First-principles data

- the reaction Mo(CH2CHCH2)Cp(CO)2* → MoCp(CO)2* + CH2CHCH2* on Mo(321) precovered with 1.8 CH2CHCH2 per nm², 1.67 nm² cell: rev-vdW-DF2 (remark: this method missed its lab check on clean surfaces' barriers; the barrier may be far too high, as the path may not begin at the reactant's lowest pose; the layer rearranges into a higher form than its reference, and a lower one may exist; the search may have missed a lower arrangement of the layer; the saddle is mainly another motion than the bond's breaking) energy of the transition state relative to the gas-phase reactant -4.16 eV
- reaction Ru(hfac)2(CO)2* → Ru(hfac)(CO)2* + hfac* on Ru(0001) precovered with 3.8 NH per nm², 1.59 nm² cell, hfac: hexafluoroacetylacetonate: RPBE//rev-vdW-DF2 (remark: any barrier to entering the layer is left out; DFT didn't follow the whole path) energy of the transition state relative to the gas-phase reactant 1.71 eV
- dissociation of adsorbed Ir(CH2CHCH2)3 into adsorbed Ir(CH2CHCH2)2(CH2CCH2) and H on CH2CHCH2-precovered Ir(111) (3.1 CH2CHCH2 per nm²), 1.61 nm² surface supercell: RPBE//rev-vdW-DF2 (remark: any barrier to entering the layer is left out) energy of the transition state relative to the gas-phase reactant 2.70 eV
- reaction Rh(hfac)(CO)2* → Rh(CO)2* + hfac* on Rh(211) precovered with 5.6 NH per nm², 1.78 nm² cell, hfac: hexafluoroacetylacetonate: RPBE//rev-vdW-DF2 (remark: a lower path may have been missed; DFT didn't follow the whole path; the top lies below the separated reactants or products) energy of the transition state relative to the gas-phase reactant 0.18 eV